When monoclinic Sc4SbTeS2 in P2/m, monoclinic is calculated with HSE06, the ΔEf is -1.60 eV atom⁻¹.
We ran DD-PBE0 on triclinic In2SiO5 in P-1, triclinic and found that its theoretical width of the largest electronic gap close to EF is 5.211 eV and its theoretical E_gap (HOMO-LUMO) is 5.211 eV.